Computed values

## tetragonal Co₉LaGe₄ (I4/mcm)
r²SCAN results
net magnetic moment: 0.95 μB per atom

## Bi3O2S2I (I4mm), (112) surface
r2SCAN+D4 results
surface energy: 0.49 J/m²

## hexagonal TiBeN₂(101̄0) slab (P6₃mc)
r²SCAN results
ionization potential: 5.66 eV

## monoclinic ordered TlIn₀.₇₅Al₀.₂₅S₂ (Cc)
a search for surface states (r2SCAN+rVV10) results
computed semilocal surface band gap: 2.19 eV

## monoclinic BeSi₂CN₂ (Cm), vanadium-for-Be substitution
the study of a defect (r2SCAN, against HSE06's band edges) results
defect's formation energy in mid-gap, under the growth that favours it: 2.01 eV

## GaAlAs2 (P63mc)
HSE06 results
complexity factor of the holes in HSE06: 0.8
hole mass in HSE06, in the lightest direction: 0.44 mₑ
hole mass in HSE06, in the heaviest direction: 0.87 mₑ
least vertical distance from the holes' band to the next, near its edge, in HSE06: 0.05 eV
assured complexity factor of the holes in HSE06: 0.8
assured density-of-states mass of the holes in HSE06: 0.46 mₑ

## RbNa2BiTe3 (P213), (100) surface
r2SCAN+rVV10 results
surface energy: 0.27 J/m²

## Sr2FeWO6 (P21/c), (010) surface
r²SCAN results
ionization potential: 3.75 eV

## orthorhombic BeZn₃S₄(010) slab (Pmn2₁)
r2SCAN+rVV10 results
ionization potential: 6.30 eV

## triclinic In₃Mg₂S₆ (P1)
HSE06 results
net magnetic moment: 0.00 μB per atom

## rhombohedral HeSc₇As₇ (R3), no spin
r²SCAN results
formation energy: -1.33 eV per atom

## rhombohedral In₂Se₂S (R3̄m)
r2SCAN+rVV10 results
volume: 24.5 Å³ per atom

## Mn9Cu2Al5 (R-3m)
r²SCAN results
bulk modulus: 83 GPa

## La8SiTe7 (Fm-3m)
r2SCAN+rVV10 results
volume: 33.5 Å³ per atom

## monoclinic MgSi₂O₅ (P2/c)
HSE06 results
computed least direct gap: 6.89 eV

## orthorhombic CuPr₂O₄ (Cmce)
r²SCAN results
formation energy: -2.75 eV per atom

## orthorhombic ordered Na₀.₅Li₀.₅SbSe₂ (Imma)
r2SCAN+rVV10 results
density: 5.07 g/cm³
energy above competing phases: 25 meV/atom
cohesive energy: 3.10 eV/atom

## monoclinic WCsS₃ (C2/m)
G0W0 from r2SCAN (with r2SCAN's spin-orbit coupling added) results
computed least direct gap by G0W0 with spin-orbit coupling: 2.56 eV
computed excess of the least direct gap over the band gap by G0W0 with spin-orbit coupling: 0.14 eV

## trigonal GaGeSb (P3̄m1)
r2SCAN+rVV10 results
computed band gap: 0.00 eV

## hexagonal Al₃Zr₅C(213̄2) slab (P6₃/mcm)
r²SCAN results
surface energy: 1.94 J/m²

## trigonal Hf₄La₃RbSb₂Te₂O₂₄ (P3̄)
r²SCAN results
formation energy: -2.71 eV per atom

## tetragonal InPd₅Hf₃ (P4/nmm)
r²SCAN results
net magnetic moment: 0.00 μB per atom

## tetragonal NaLaO₄(001) slab (I4₁/amd)
r²SCAN results
ionization potential: 5.06 eV

## hexagonal Sn₃Th₂Y₃ (P6₃/mcm)
r²SCAN results
shear modulus: 40 GPa
Young's modulus: 101 GPa